DFT results

Compound & Space group & Method & Result \\
\hline
SrZnO$_{2}$ & Pnma & DFT (r2SCAN) & formation energy per atom -2.32 eV/atom \\
CdCN$_{2}$ & R-3m & r2SCAN+rVV10 & shear modulus μ 21 GPa; Young's modulus of elasticity 59 GPa \\
TaVCo & Cmcm & DFT (r2SCAN) & bulk modulus B$_{0}$ 220 GPa \\
spinel Lu$_{2}$MgSe$_{4}$ & - & hybrid DFT (HSE06) & computed smallest direct band-gap energy E$_{g}$,dir 2.26 eV \\